Simulation summary

When HfVI6 [P-31m] is calculated with DFT (LDA) (remark: not the ground state), the average volume per atom is 33.4 Å³/atom.
When tetragonal intermetallic Ta<sub>2</sub>Cu<sub>2</sub>In [I4/mmm] is calculated with DFT-PBEsol, the average volume per atom is 16.4 Å³/atom.